DFT results

Calculations on Sn6SiS2O6 (#160) with LDA (remark: doubtful: it includes the strain energy of another functional's geometry) yield an alloy formation enthalpy from the F-43m parent compounds Sn6SiO8 and Sn6SiS8 of 14.48 meV atom⁻¹.